{"compound": "Sc4Hf3ZrFe16", "space_group": "P-43m", "system": "plane: (1 1 1), along: 1 1 -2", "method": "r2SCAN", "ideal shear strength (ISS) [GPa]": 12.5, "shear strain at peak stress [%]": 41}
{"compound": "SrBe3O4", "space_group": "P-62c, hexagonal", "system": "plane: (0 0 1), along: 1 0 0", "method": "r2SCAN", "ideal shear strength (ISS) [GPa]": 15.9, "shear strain at peak stress [%]": 38}